Computed values

Calculations on LuAuO2 [P63/mmc] with WC yield a calculated band gap of 2.27 eV.
With optB88-vdW, we obtain for LaCuGa2Al [Imm2] (remark: doubtful: it includes the strain energy of another functional's geometry) a ΔH$_f$ of -0.54 eV atom⁻¹.
With WC, we obtain for LuNaSb$_2$O$_6$ [R3] (remark: doubtful: it relaxed to a cell whose proportions differ from the given one's by over 8%) a ΔH$_f$ of -1.93 eV atom⁻¹.
With DFT (r2SCAN), we obtain for BaSrB2S5 [P1] a lattice parameter a of 5.663 Å, a cell parameter along the b axis of 6.335 Å, a unit cell dimension c of 7.955 Å, a ρ of 2.794 g/cc and an avg. NN distance r$_{NN}$ of 2.077 Å.
With DFT-PBEsol, we obtain for BeZnSe2 [R3m] (+1% uniaxial strain along [0001]) a strain energy of 0.659 meV per atom and a σ (uniaxial, tension positive) of 1.266 GPa.
With DFT-PBEsol, we obtain for Sr$_2$BN$_2$Cl [R$\bar{3}$m] (remark: doubtful: two programs disagree under PBEsol) a lattice thermal conductivity at 300 K, averaged over x, y and z of 4.931 W m-1 K-1, a phonon thermal conductivity perpendicular to the c-axis at 300 K of 5.913 W m-1 K-1, a κ$_L$ along the c axis at 300 K of 2.966 W m-1 K-1 and an isotopically pure lattice thermal conductivity κ$_{pure}$ at 300 K, averaged over x, y and z of 5.003 W m-1 K-1.
With PET-OMAD-S (machine-learned potential), we obtain for MgLiRbTe$_2$ [I$\bar{4}$m2] a ΔH$_f$ of -1.04 eV atom⁻¹.
With DFT-PBEsol, we obtain for Pt$_8$Co [I4/mmm] a ρ of 20.43 g/cc, an avg. NN distance r$_{NN}$ of 2.698 Å, a lattice parameter a of 8.246 Å, a unit cell dimension c of 3.873 Å and a Pt-site bond length averaged over the 12 nearest neighbours of 2.750 Å.
With DFT-PBEsol, we obtain for MnSrCs$_2$Br$_6$ [P$\bar{3}$m1] (remark: without LO-TO splitting) a top zone-centre optical mode of 199 cm^-1.
Calculations on PtRhMo$_2$ [P4/mmm] with PET-OMAD-S (machine-learned potential) yield a mean atomic volume of 14.5 Å^3/atom.
With hybrid DFT (HSE06), we obtain for CuBaSi [P6$_3$/mmc] a calculated band gap of 0.00 eV.
Calculations on B$_5$P$_4$Sb [Imm2] with LMBJ yield a hole effective mass m$_h$* harmonically averaged over directions of 0.364 m_0.
With HSE06+D3, we obtain for copper aluminum telluride [Pm] (at 1 GPa) (remark: doubtful; without LO-TO splitting) a top zone-centre optical mode of 360 cm^-1.
Calculations on Ga$_4$Ir$_3$Ru [Im$\bar{3}$m] with DFT (r2SCAN) yield a compression modulus of 246 GPa.
With DFT (r2SCAN), we obtain for Zn$_2$Ru$_4$TiGe [P4/mmm] a mean atomic volume of 13.6 Å^3/atom.
Calculations on Ru$_2$Sc$_3$Mg [P4/mmm] with WC (remark: doubtful: it includes the strain energy of another functional's geometry) yield a ΔH$_f$ of -0.45 eV atom⁻¹.
With DFT-PBEsol, we obtain for YCo4Sn [Cmmm] a mean density of states in a window of roughly ±0.4 eV centred on E$_F$ of 1.367 states/eV per atom, a spin polarisation in the vicinity of the Fermi level of -49.00 %, a Hill shear modulus of 64.41 GPa, an aggregate Young's modulus Y (VRH) of 166.0 GPa, an ω$_{max}$(Γ) of the simulation cell of 300.1 cm^-1 and a highest spin magnetic moment among all atomic sites of 1.222 μ_B.
Calculations on Sr2TlInCl2Br4 [Pm] with WC yield an electron effective mass m* of 0.85 m_0.
Calculations on LaYSeS [R3m] with vdW-DF3-opt2 yield a ΔH$_f$ of -2.13 eV atom⁻¹.
With PET-OMat-S (machine-learned potential), we obtain for monoclinic In₄AlGaN₆ [#6] (+2% [100] uniaxial strain) a lowest optical-branch frequency at the BZ center (negative for an imaginary mode) of 80.09 cm^-1.
With DFT (r2SCAN), we obtain for AuCuBa$_2$ [P6$_3$/mmc] (-0.75% uniaxial strain along [1-100]) (remark: doubtful: two programs disagree under PBEsol) a unit cell dimension c of 16.61 Å.
Calculations on Ga$_2$Ti$_4$VTa [I4/mmm] with MACE-MPA-0 (machine-learned potential) (remark: doubtful: it relaxed to a cell whose proportions differ from the given one's by over 8%) yield a ΔH$_f$ of -0.26 eV atom⁻¹.
With PET-MAD-S 1.6 (machine-learned potential), we obtain for copper germanium telluride [Imm2] (-2% biaxial strain in the (010) plane) a strain energy of 6.609 meV per atom and a mean in-plane stress σ$_∥$ (positive = tensile) of -1.994 GPa.
Calculations on LaInS3 [Pnma] with optB88-vdW yield a hole effective mass m$_h$* harmonically averaged over directions of 0.579 m_0.
With mBEEF, we obtain for InScYN$_3$ [Imm2] a mean atomic volume of 13.0 Å^3/atom.
Calculations on W2TiS5Te [Cm] with GFN1-xTB (tight binding) yield a compression modulus of 71 GPa.
With hybrid DFT (HSE06), we obtain for Cr5Cu [Cmmm] (remark: without LO-TO splitting) a top zone-centre optical mode of 366 cm^-1.
Calculations on SnLuLa$_2$N [P4/mmm] with SCAN yield a mean density of states in a window of roughly ±0.2 eV centred on E$_F$ of 0.767 states/eV per atom.
Calculations on Mo3S2Se4 [P-3m1] with r²SCAN+rVV10 yield a ρ of 6.263 g/cc, an avg. NN distance r$_{NN}$ of 2.503 Å, a lattice parameter a of 3.276 Å, a unit cell dimension c of 19.05 Å and a Mo-site bond length averaged over the 6 nearest neighbours of 2.503 Å.
Calculations on Pt$_2$HfO$_6$ [P$\bar{3}$1m] with PET-OMat-S (machine-learned potential) yield a second-order elastic constant C$_{44}$ of 128.4 GPa, a VRH Poisson's ratio of 0.311, a longitudinal sound speed in the polycrystalline material of 5.497 km s⁻¹, a speed of sound (shear waves, polycrystal) of 2.876 km s⁻¹ and an elastic-constant Debye temperature T$_D$ of 422.9 K.
Calculations on 3R-CuLaO$_2$ (+2.4% biaxial strain in the (0001) plane) with hybrid DFT (HSE06) yield a calculated direct band gap of 3.847 eV and a strain energy of 11.26 meV per atom.
With HSE12, we obtain for GaIrMgSr [R3m] a calculated band gap of 0.00 eV.